DFT results

According to PET-MAD-S 1.6 (machine-learned potential), PtNiAl<sub>2</sub> (No. 31) ([010] axis strained uniaxially by -1.5%) has a V/N of 13.7 Å³/atom.

At the PBEsol level, Hf<sub>2</sub>TiVO<sub>8</sub> (No. 8) ([001] axis strained uniaxially by -0.75%) shows a V/N of 13.1 Å³/atom.